Computed values

Crystal & Case & Functional & Remark & dNN of O [angstrom] & Coordination number of O \\
\hline
one additional O atom incorporated in an amorphous W₅₀Si₂₀N₃₀ matrix & strongest binding site per cell, averaged across cells & r²SCAN & a learned potential made the glass & 1.88 & 3.3 \\